First-principles data

1. MgGa2 (110) surface (No. 139), 10.7 Å thick film: r²SCAN surface energy σ 0.6 J/m^2